{"compound": "Ru(0001) surface with a monolayer of hydrogen adsorbed at fcc hollow sites", "system": "Al atom (in a molecule with no bond to the surface; bonded to 3 C) of intact adsorbed AlEt3, surface concentration Γ = 0.99 nm⁻²", "method": "r²SCAN+rVV10", "bond length Al-C [Å]": 1.97, "height above the adsorbate-free surface's top heavy atom [Å]": 3.6}